Relaxed structures from a DFT study of Sb on As's site at the Ga core of the Lomer edge dislocation in GaAs (F-43m)

They can include metastable forms and reference structures, such as a clean host or a free molecule. Learned potentials proposed many of the starting structures, and made any amorphous part.

The defect in the dipole's cell (As279Ga280Sb), relaxed in r2SCAN:
560
Lattice="19.9079 -20.1493 -2.0116 19.9108 20.1493 1.9971 0 0 16.0337" pbc="T T T"
Ga 19.949 -18.004 -0.007
As 22.046 -16.565 -0.008
As 18.073 -16.512 -0.007
Ga 24.431 -12.279 -0.01
Ga 20.441 -12.25 -0.008
Ga 16.547 -12.143 -0.006
Ga 12.631 -11.979 -0.005
As 26.51 -10.879 -0.009
As 18.533 -10.755 -0.006
As 22.452 -10.809 -0.01
As 10.616 -10.675 -0.004
As 14.64 -10.681 -0.006
Ga 8.636 -6.677 -0.003
Ga 12.6 -6.678 -0.005
Ga 16.501 -6.569 -0.006
Ga 20.368 -6.475 -0.008
Ga 24.377 -6.466 -0.01
Ga 28.468 -6.375 -0.011
Ga 32.582 -6.376 -0.012
As 10.618 -5.364 -0.004
As 6.725 -5.231 -0.003
As 14.508 -5.23 -0.005
As 18.355 -5.038 -0.007
As 22.318 -5.026 -0.008
As 26.356 -4.973 -0.01
As 34.693 -4.975 -0.012
As 30.525 -4.852 -0.011
Ga 9.473 -1.335 -0.004
Ga 11.885 -1.29 -0.004
Ga 5.445 -0.887 -0.001
Ga 15.678 -0.825 -0.006
Ga 1.513 -0.743 0
Ga 19.691 -0.743 -0.007
Ga 23.727 -0.698 -0.009
Ga 37.312 -0.699 -0.013
Ga 27.818 -0.62 -0.01
Ga 33.229 -0.62 -0.012
As 19.554 -19.405 1.997
Ga 18.291 -15.096 1.997
Ga 22.257 -15.139 1.997
As 20.327 -13.672 1.997
As 24.335 -13.719 2.003
As 16.477 -13.519 1.999
Ga 18.532 -9.362 1.998
Ga 22.454 -9.364 1.995
Ga 26.499 -9.389 1.995
Ga 30.525 -9.397 1.994
Ga 10.616 -9.333 2.001
Ga 14.629 -9.336 1.998
As 8.607 -8.019 2.001
As 12.626 -8.02 1.999
As 16.581 -7.936 1.999
As 20.47 -7.898 1.996
As 24.463 -7.926 1.995
As 28.511 -7.871 1.994
Ga 10.626 -4.052 2.017
Ga 6.842 -3.872 2
Ga 14.402 -3.88 2.008
Ga 18.162 -3.626 1.996
Ga 22.131 -3.595 1.995
Ga 26.22 -3.518 1.994
Ga 34.828 -3.52 1.992
Ga 30.525 -3.359 1.993
As 8.801 -2.541 2.014
As 12.455 -2.538 2.018
As 5.098 -2.241 2.023
As 16.113 -2.216 1.998
As 20.049 -2.148 1.997
As 24.058 -2.117 1.995
As 36.988 -2.119 1.991
As 28.223 -2.023 1.994
As 32.826 -2.023 1.992
Ga 13.055 1.907 2.004
Ga 4.055 2.095 2.006
Ga 17.179 2.097 1.997
Ga 21.191 2.145 1.996
Ga 25.129 2.205 1.996
Ga 35.923 2.206 1.99
Ga 28.793 2.681 1.994
Ga 32.26 2.682 1.992
As 10.634 3.145 2.022
As 6.236 3.496 2.026
As 14.992 3.468 1.999
As 19.097 3.583 1.997
As 23.068 3.635 1.997
As 26.77 3.931 1.994
As 34.282 3.933 1.992
As 30.526 4.278 1.993
Ga 8.6 7.726 2.004
Ga 12.635 7.726 2.001
Ga 16.709 7.865 1.999
Ga 20.702 7.898 1.997
Ga 24.596 8.005 1.995
Ga 28.511 8.17 1.994
As 10.617 9.249 2.001
As 14.632 9.269 1.999
As 18.688 9.334 1.998
As 22.609 9.393 1.996
As 26.503 9.468 1.995
Ga 24.641 13.581 1.995
Ga 16.764 13.681 1.999
Ga 20.77 13.668 1.997
As 18.822 15.12 1.998
As 22.781 15.105 1.997
Ga 8.225 2.002 2.107
Ga 19.951 -18.004 4.001
As 22.045 -16.565 4
As 18.075 -16.513 4.001
Ga 24.426 -12.27 4.005
Ga 20.44 -12.249 4.001
Ga 16.546 -12.143 4.003
Ga 12.631 -11.979 4.004
As 26.509 -10.876 4.001
As 18.532 -10.755 4.003
As 22.448 -10.804 4.002
As 10.615 -10.676 4.005
As 14.639 -10.68 4.003
Ga 8.632 -6.682 4.008
Ga 12.606 -6.688 4.009
Ga 16.505 -6.572 4.006
Ga 20.367 -6.473 4
Ga 24.377 -6.465 3.999
Ga 28.468 -6.374 3.998
Ga 32.582 -6.375 3.997
As 10.622 -5.381 4.017
As 6.726 -5.23 4.007
As 14.511 -5.236 4.011
As 18.355 -5.037 4.001
As 22.318 -5.026 4
As 26.356 -4.972 3.998
As 34.693 -4.974 3.997
As 30.525 -4.852 3.997
Ga 9.402 -1.236 4.001
Ga 11.836 -1.243 4.005
Ga 5.551 -0.82 4.01
Ga 15.679 -0.825 4.002
Ga 1.538 -0.746 4.007
Ga 19.691 -0.743 4.001
Ga 23.727 -0.698 4
Ga 37.323 -0.699 3.995
Ga 27.819 -0.621 3.998
Ga 33.233 -0.62 3.996
As 7.756 0.537 4.034
As 13.482 0.527 4.007
As 3.675 0.695 4.01
As 17.554 0.694 4.001
As 21.585 0.744 4
As 25.622 0.816 4
As 35.43 0.818 3.995
As 29.283 1.343 3.998
As 31.77 1.345 3.997
Ga 10.628 4.661 4.02
Ga 6.389 4.936 4.019
Ga 14.831 4.911 4.005
Ga 18.884 5.007 4.002
Ga 22.85 5.051 4.001
Ga 26.68 5.304 3.999
Ga 34.373 5.306 3.996
Ga 30.526 5.577 3.997
As 8.58 6.226 4.011
As 12.659 6.229 4.011
As 16.795 6.412 4.003
As 20.813 6.474 4.001
As 24.665 6.628 3.999
As 28.516 6.835 3.998
As 32.536 6.837 3.997
Ga 14.643 10.759 4.004
Ga 18.686 10.78 4.003
Ga 22.611 10.786 4
Ga 26.515 10.814 3.999
As 16.679 12.221 4.003
As 20.669 12.245 4.002
As 24.563 12.213 4
As 12.631 12.277 4.004
Ga 22.966 16.505 4.011
Ga 19.008 16.551 4.003
As 21.087 17.996 4.001
As 19.555 -19.405 6.006
Ga 18.293 -15.097 6.005
Ga 22.259 -15.14 6.004
As 20.329 -13.673 6.004
As 24.345 -13.731 6.003
As 16.478 -13.521 6.006
Ga 18.533 -9.363 6.008
Ga 22.45 -9.357 6.004
Ga 26.499 -9.386 6.003
Ga 30.526 -9.395 6.002
Ga 10.616 -9.335 6.01
Ga 14.631 -9.339 6.01
As 8.605 -8.023 6.012
As 12.628 -8.026 6.013
As 16.581 -7.938 6.01
As 20.467 -7.894 6.005
As 24.462 -7.924 6.003
As 28.511 -7.87 6.002
Ga 10.616 -4.033 6.01
Ga 6.847 -3.866 6.009
Ga 14.388 -3.866 6.009
Ga 18.16 -3.625 6.006
Ga 22.129 -3.595 6.004
Ga 26.22 -3.518 6.003
Ga 34.831 -3.519 6.001
Ga 30.526 -3.359 6.002
As 8.793 -2.514 6.006
As 12.44 -2.516 6.011
As 5.121 -2.217 6.012
As 16.11 -2.215 6.007
As 20.048 -2.148 6.005
As 24.058 -2.117 6.004
As 36.993 -2.118 5.999
As 28.223 -2.023 6.003
As 32.828 -2.022 6.001
Ga 8.183 1.912 6.027
Ga 13.047 1.913 6.009
Ga 4.057 2.101 6.013
Ga 17.178 2.098 6.005
Ga 21.19 2.145 6.005
Ga 25.129 2.204 6.004
Ga 35.924 2.206 5.999
Ga 28.794 2.68 6.002
Ga 32.261 2.682 6.001
As 10.617 3.116 6.011
As 6.241 3.474 6.012
As 14.991 3.468 6.008
As 19.096 3.583 6.006
As 23.068 3.635 6.005
As 26.77 3.93 6.002
As 34.283 3.933 6
As 30.527 4.277 6.001
Ga 8.6 7.728 6.012
Ga 12.638 7.73 6.013
Ga 16.71 7.866 6.007
Ga 20.702 7.897 6.006
Ga 24.597 8.005 6.004
Ga 28.511 8.169 6.002
As 10.618 9.25 6.011
As 14.634 9.272 6.01
As 18.688 9.335 6.007
As 22.61 9.393 6.005
As 26.503 9.468 6.003
Ga 24.643 13.58 6.006
Ga 16.765 13.681 6.008
Ga 20.768 13.665 6.009
As 18.822 15.12 6.007
As 22.778 15.098 6.013
Ga 19.951 -18.004 8.01
As 22.045 -16.564 8.008
As 18.074 -16.513 8.01
Ga 20.442 -12.25 8.009
Ga 24.426 -12.271 8.002
Ga 16.549 -12.146 8.011
Ga 12.632 -11.981 8.012
As 26.51 -10.876 8.005
As 18.534 -10.757 8.01
As 22.449 -10.804 8.005
As 10.615 -10.679 8.013
As 14.641 -10.686 8.011
Ga 8.633 -6.678 8.014
Ga 12.599 -6.678 8.012
Ga 16.499 -6.566 8.011
Ga 20.366 -6.473 8.01
Ga 24.377 -6.465 8.008
Ga 28.468 -6.374 8.007
Ga 32.583 -6.375 8.005
As 10.615 -5.366 8.013
As 6.728 -5.226 8.014
As 14.504 -5.227 8.012
As 18.354 -5.037 8.01
As 22.317 -5.025 8.009
As 26.356 -4.972 8.007
As 34.695 -4.974 8.005
As 30.526 -4.852 8.006
Ga 9.397 -1.241 8.013
Ga 11.832 -1.24 8.013
Ga 5.552 -0.824 8.015
Ga 15.676 -0.822 8.011
Ga 1.542 -0.743 8.017
Ga 19.69 -0.743 8.01
Ga 23.727 -0.698 8.008
Ga 37.325 -0.698 8.003
Ga 27.819 -0.621 8.007
Ga 33.234 -0.62 8.005
As 7.748 0.527 8.015
As 13.479 0.529 8.011
As 3.678 0.695 8.017
As 17.552 0.694 8.009
As 21.584 0.744 8.009
As 25.622 0.816 8.009
As 35.431 0.818 8.003
As 29.283 1.343 8.006
As 31.771 1.345 8.005
Ga 10.619 4.641 8.013
Ga 6.401 4.916 8.015
Ga 14.829 4.912 8.011
Ga 18.883 5.006 8.01
Ga 22.85 5.051 8.009
Ga 26.68 5.303 8.007
Ga 34.374 5.305 8.004
Ga 30.527 5.576 8.005
As 8.581 6.221 8.014
As 12.653 6.221 8.012
As 16.794 6.411 8.011
As 20.813 6.474 8.009
As 24.665 6.627 8.007
As 28.516 6.834 8.006
As 32.536 6.835 8.004
Ga 14.645 10.762 8.012
Ga 18.686 10.779 8.012
Ga 22.611 10.785 8.009
Ga 26.514 10.811 8.009
As 16.68 12.222 8.012
As 20.668 12.244 8.013
As 24.563 12.212 8.009
As 12.632 12.278 8.013
Ga 22.981 16.521 8.01
Ga 19.013 16.553 8.011
As 21.094 18 8.01
As 19.554 -19.405 10.014
Ga 18.292 -15.097 10.014
Ga 22.257 -15.14 10.012
As 20.328 -13.673 10.013
As 24.335 -13.72 10.004
As 16.477 -13.521 10.016
Ga 18.534 -9.364 10.013
Ga 22.454 -9.364 10.012
Ga 26.499 -9.389 10.011
Ga 30.525 -9.397 10.009
Ga 10.616 -9.335 10.016
Ga 14.631 -9.339 10.013
As 8.605 -8.023 10.016
As 12.628 -8.026 10.011
As 16.582 -7.939 10.012
As 20.471 -7.898 10.013
As 24.463 -7.926 10.011
As 28.511 -7.872 10.01
Ga 10.616 -4.033 10.016
Ga 6.847 -3.866 10.019
Ga 14.388 -3.866 10.016
Ga 18.16 -3.625 10.014
Ga 22.129 -3.595 10.013
Ga 26.22 -3.518 10.011
Ga 34.831 -3.519 10.009
Ga 30.526 -3.359 10.01
As 8.793 -2.514 10.02
As 12.44 -2.516 10.016
As 5.121 -2.217 10.02
As 16.11 -2.215 10.014
As 20.047 -2.148 10.014
As 24.058 -2.117 10.013
As 36.993 -2.118 10.008
As 28.223 -2.023 10.011
As 32.828 -2.022 10.009
Ga 8.183 1.912 10.002
Ga 13.047 1.913 10.014
Ga 4.057 2.101 10.019
Ga 17.178 2.098 10.014
Ga 21.191 2.145 10.013
Ga 25.129 2.204 10.013
Ga 35.924 2.206 10.007
Ga 28.794 2.681 10.011
Ga 32.261 2.682 10.009
As 10.617 3.116 10.015
As 6.241 3.474 10.018
As 14.991 3.468 10.015
As 19.096 3.583 10.014
As 23.068 3.635 10.013
As 26.77 3.93 10.011
As 34.283 3.933 10.009
As 30.527 4.277 10.01
Ga 8.6 7.728 10.015
Ga 12.638 7.73 10.012
Ga 16.709 7.864 10.015
Ga 20.702 7.896 10.014
Ga 24.595 8.003 10.012
Ga 28.511 8.167 10.011
As 10.618 9.25 10.016
As 14.634 9.272 10.014
As 18.687 9.332 10.015
As 22.609 9.391 10.012
As 26.502 9.465 10.012
Ga 24.645 13.583 10.012
Ga 16.766 13.682 10.016
Ga 20.774 13.671 10.014
As 18.825 15.122 10.015
As 22.787 15.108 10.013
Ga 19.949 -18.004 12.019
As 22.046 -16.565 12.017
As 18.073 -16.512 12.018
Ga 20.441 -12.25 12.018
Ga 24.431 -12.28 12.017
Ga 16.547 -12.143 12.019
Ga 12.632 -11.979 12.02
As 26.51 -10.879 12.015
As 18.533 -10.755 12.019
As 22.452 -10.809 12.017
As 10.615 -10.676 12.021
As 14.64 -10.681 12.019
Ga 8.632 -6.682 12.02
Ga 12.606 -6.688 12.014
Ga 16.505 -6.572 12.016
Ga 20.368 -6.475 12.017
Ga 24.378 -6.466 12.016
Ga 28.468 -6.375 12.014
Ga 32.582 -6.376 12.013
As 10.622 -5.381 12.009
As 6.726 -5.23 12.02
As 14.511 -5.236 12.013
As 18.356 -5.038 12.018
As 22.318 -5.026 12.017
As 26.356 -4.973 12.015
As 34.693 -4.975 12.013
As 30.525 -4.852 12.014
Ga 9.402 -1.236 12.024
Ga 11.836 -1.243 12.021
Ga 5.551 -0.82 12.021
Ga 15.679 -0.825 12.019
Ga 1.538 -0.746 12.026
Ga 19.691 -0.743 12.018
Ga 23.727 -0.698 12.017
Ga 37.323 -0.699 12.012
Ga 27.819 -0.62 12.015
Ga 33.233 -0.62 12.013
As 7.756 0.537 11.995
As 13.482 0.527 12.016
As 3.675 0.695 12.023
As 17.553 0.694 12.018
As 21.585 0.745 12.017
As 25.622 0.816 12.017
As 35.43 0.818 12.011
As 29.283 1.343 12.015
As 31.77 1.345 12.014
Ga 10.628 4.661 12.005
Ga 6.389 4.936 12.011
Ga 14.831 4.911 12.018
Ga 18.883 5.006 12.018
Ga 22.85 5.051 12.018
Ga 26.68 5.303 12.016
Ga 34.373 5.305 12.013
Ga 30.526 5.577 12.015
As 8.58 6.226 12.017
As 12.659 6.229 12.014
As 16.795 6.411 12.02
As 20.813 6.474 12.018
As 24.665 6.627 12.017
As 28.516 6.834 12.016
As 32.536 6.836 12.014
Ga 14.643 10.759 12.02
Ga 18.685 10.778 12.018
Ga 22.611 10.785 12.016
Ga 26.514 10.811 12.015
As 16.679 12.221 12.02
As 20.668 12.243 12.015
As 24.563 12.212 12.014
As 12.631 12.277 12.021
Ga 22.981 16.521 12.017
Ga 19.013 16.553 12.019
As 21.094 18 12.017
Ga 8.226 2.001 13.922
As 19.534 -19.403 14.023
Ga 18.293 -15.096 14.022
Ga 22.26 -15.141 14.021
As 20.33 -13.674 14.022
As 24.349 -13.736 14.02
As 16.478 -13.52 14.024
Ga 18.532 -9.362 14.023
Ga 22.454 -9.364 14.02
Ga 26.5 -9.39 14.019
Ga 30.525 -9.398 14.018
Ga 10.616 -9.333 14.025
Ga 14.629 -9.336 14.024
As 8.607 -8.019 14.026
As 12.626 -8.02 14.024
As 16.581 -7.936 14.023
As 20.47 -7.898 14.022
As 24.463 -7.926 14.02
As 28.511 -7.872 14.019
Ga 10.626 -4.053 14.009
Ga 6.841 -3.872 14.027
Ga 14.402 -3.88 14.016
Ga 18.163 -3.626 14.022
Ga 22.131 -3.595 14.021
Ga 26.22 -3.518 14.019
Ga 34.828 -3.52 14.017
Ga 30.525 -3.359 14.018
As 8.801 -2.541 14.012
As 12.455 -2.538 14.008
As 5.098 -2.241 14.008
As 16.113 -2.216 14.023
As 20.05 -2.148 14.022
As 24.058 -2.117 14.021
As 36.988 -2.119 14.016
As 28.223 -2.023 14.019
As 32.826 -2.023 14.017
Ga 13.055 1.907 14.019
Ga 4.055 2.095 14.027
Ga 17.179 2.097 14.022
Ga 21.191 2.145 14.022
Ga 25.129 2.204 14.021
Ga 35.923 2.206 14.016
Ga 28.793 2.681 14.019
Ga 32.26 2.682 14.018
As 10.634 3.145 14.004
As 6.236 3.495 14.004
As 14.992 3.468 14.024
As 19.097 3.583 14.023
As 23.068 3.635 14.022
As 26.77 3.931 14.02
As 34.282 3.933 14.017
As 30.526 4.277 14.019
Ga 8.6 7.726 14.023
Ga 12.635 7.725 14.024
Ga 16.709 7.865 14.024
Ga 20.702 7.897 14.022
Ga 24.596 8.005 14.02
Ga 28.511 8.169 14.019
As 10.617 9.249 14.025
As 14.632 9.269 14.024
As 18.688 9.334 14.023
As 22.609 9.393 14.02
As 26.503 9.468 14.02
Ga 24.643 13.58 14.018
Ga 16.764 13.68 14.024
Ga 20.767 13.665 14.019
As 18.822 15.12 14.022
As 22.778 15.098 14.014
Sb 7.744 0.543 16.031
As 13.478 0.525 16.028
As 3.634 0.694 16.033
As 17.554 0.693 16.026
As 21.585 0.744 16.026
As 25.622 0.816 16.026
As 35.422 0.819 16.02
As 29.281 1.343 16.023
As 31.768 1.345 16.022
Ga 10.614 4.65 16.03
Ga 6.408 4.912 16.032
Ga 14.829 4.911 16.028
Ga 18.883 5.007 16.027
Ga 22.85 5.051 16.026
Ga 26.68 5.304 16.024
Ga 34.374 5.306 16.021
Ga 30.527 5.577 16.023
As 8.581 6.224 16.031
As 12.653 6.221 16.029
As 16.794 6.411 16.028
As 20.813 6.474 16.026
As 24.665 6.628 16.025
As 28.516 6.835 16.024
As 32.536 6.837 16.022
Ga 14.643 10.758 16.029
Ga 18.686 10.779 16.027
Ga 22.61 10.786 16.025
Ga 26.515 10.814 16.024
As 16.678 12.221 16.028
As 20.669 12.245 16.026
As 24.562 12.213 16.024
As 12.631 12.277 16.029
Ga 22.966 16.505 16.016
Ga 19.008 16.551 16.027
As 21.087 17.996 16.026
